Calculated properties

compound	space group	case	functional	remark	result
W3MoS8	Imm2	+0.75% biaxial strain in the (010) plane	DFT-LDA	-	direction-averaged hole mass mh (harmonic mean) 0.619 m_0
LiNa3O2	Pn-3m, cubic	-	DFT (PBEsol)	doubtful	direction-averaged hole mass mh (harmonic mean) 1.410 m_0
InN3ScY	Cm, monoclinic	sheared by +1.5% between the [001] and [010] axes	mBJ	-	direction-averaged hole mass mh (harmonic mean) 0.581 m_0
Al4GaInN6	Cm, monoclinic	+1.6% (100) biaxial strain	r2SCAN+rVV10	doubtful	direction-averaged hole mass mh (harmonic mean) 0.962 m_0
GeSi3O8	C2/m	+2% biaxial strain in the (100) plane, other dimensions held	WC	-	direction-averaged hole mass mh (harmonic mean) 1.283 m_0
CdI2-type hafnium disulfide	-	-2% axial strain in the [1-100] direction	DFT-LDA	-	direction-averaged hole mass mh (harmonic mean) 0.575 m_0
Li2NbO6Ta	R-3, rhombohedral	-	DFT (PBEsol)	-	direction-averaged hole mass mh (harmonic mean) 1.716 m_0; isotropic shear modulus μ (Hill approximation) 99.41 GPa; polycrystalline Young's modulus (Hill) 243.9 GPa; C11 270.3 GPa; C12 51.69 GPa
Cs2Ni3P2I2	Fmm2	-	DFT (PBEsol)	doubtful	direction-averaged hole mass mh (harmonic mean) 4.243 m_0
sodium lutetium sulfide (NaLuS2)	R-3m, rhombohedral	sheared by +2.4% between the [1-100] and [11-20] axes	r2SCAN meta-GGA	-	direction-averaged hole mass mh (harmonic mean) 0.569 m_0; strain energy Es 1.819 meV/atom; σ_shear 1.125 GPa
GeTe	-	sheet	r2SCAN meta-GGA	-	direction-averaged hole mass mh (harmonic mean) 0.161 m_0
lanthanum yttrium oxide (LaYO3)	P3m1, trigonal	-	DFT (PBEsol)	doubtful	direction-averaged hole mass mh (harmonic mean) 1.119 m_0
Ba3O9SnZr2	P4/mmm, tetragonal	under 4 GPa pressure	DFT (PBE)	-	direction-averaged hole mass mh (harmonic mean) 1.323 m_0
MoTe2	-	sheet	DFT (PBE)	-	direction-averaged hole mass mh (harmonic mean) 0.681 m_0
InGa3Al2As6	P3m1	+0.5% biaxial strain in the (11-20) plane	DFT (PBEsol)	doubtful: the gap is so narrow that the bands may be inverted	direction-averaged hole mass mh (harmonic mean) 0.110 m_0
Ga4TeSeS2	-	sheet	LAK	-	direction-averaged hole mass mh (harmonic mean) 0.231 m_0
β-quartz silica	-	-2% (11-20) biaxial strain	PBE+D3(BJ)	doubtful	direction-averaged hole mass mh (harmonic mean) 2.389 m_0
HgMgTe4Zn2	P-4m2, tetragonal	-2.25% [100] uniaxial strain, lateral dimensions fixed	r2SCAN meta-GGA	-	direction-averaged hole mass mh (harmonic mean) 0.247 m_0; strain energy Es 3.756 meV/atom; longitudinal stress in uniaxial tension (+) or compression (−) -1.726 GPa
LaLuNbO8Ta	P2, monoclinic	-	DFT (PBEsol)	-	direction-averaged hole mass mh (harmonic mean) 1.906 m_0
zinc silicon nitride (ZnSiN2)	R3m, rhombohedral	-	mBJ	-	direction-averaged hole mass mh (harmonic mean) 0.778 m_0
BaCaHf2O6	P4/mmm	on the lattice of BaSrHf2O6	DFT (PBE)	doubtful	direction-averaged hole mass mh (harmonic mean) 1.206 m_0
BiHf2KO6	Pmm2, orthorhombic	-	r2SCAN meta-GGA	doubtful	direction-averaged hole mass mh (harmonic mean) 1.740 m_0
S4SnSr2	Ama2, orthorhombic	-1% axial strain in the [100] direction	DFT (PBEsol)	doubtful	direction-averaged hole mass mh (harmonic mean) 0.864 m_0
BiKMg	P4/nmm, tetragonal	-	DFT (PBEsol)	doubtful	direction-averaged hole mass mh (harmonic mean) 0.143 m_0
SnSi4C5	R3m	+1% biaxial strain in the (0001) plane	DFT (PBE)	-	direction-averaged hole mass mh (harmonic mean) 0.617 m_0; strain energy Es 3.380 meV/atom; mean in-plane stress σ∥ (positive = tensile) 4.660 GPa